First-principles data

1. MgS (magnesium sulfide) [P6₃mc]: HSE06@PBE calculated smallest direct gap 4.642 eV